First-principles data

Crystal, Space group, System, Theory, Remark, ΔE relative to the P3̄m1 ordered structure (33% unlike pairs) [meV atom⁻¹]
SrY2S3, P-3m1, P3m1 order with 33% unlike pairs, WC, doubtful: it includes the strain energy of another functional's geometry, 3.019
Sn3SeTe2, P3m1, P3m1 order with 33% unlike pairs, HSE, doubtful: it includes the strain energy of another functional's geometry, -0.058
Ba₃OS₂, "P3̄m1, no. 164", "P3m1 chemical order, 17% hetero-pairs", LDA (VWN), doubtful: it includes the strain energy of another functional's geometry, -0.854
YSr₂O₃, "P3̄m1, no. 164", "P3̄m1 chemical order, 17% hetero-pairs", HISS+SOC, doubtful: it includes the strain energy of another functional's geometry, 4.010
KFr₂I₃, "P3̄m1, no. 164", "P3m1 chemical order, 17% hetero-pairs", HSE, -, 0.408